Calculated properties

the Ti-Co-Al compound Ti5Co4Al [P4/mmm] was studied in PBEsol (remark: doubtful), where its total magnetic moment per atom equals 0.2 μ_B/atom. The (111) surface plane of rubidium rhenium iodide (Rb2ReI6) [Fm-3m] (film 6.5 angstroms in thickness) was studied in r2SCAN+SOC (remark: not the ground state), where its total magnetic moment per atom equals 0.3 μ_B/atom. A 2D form of ErISe [Pmmn] (2-layer stack) was studied in HSE06+D3(BJ) (remark: not the ground state), where its total magnetic moment per atom equals 1.0 μ_B/atom. The (100) surface plane of lithium iron nitride (LiFeN) [Pmn21] (film 4.3 angstroms in thickness) was studied in N12, where its total magnetic moment per atom equals 0.4 μ_B/atom.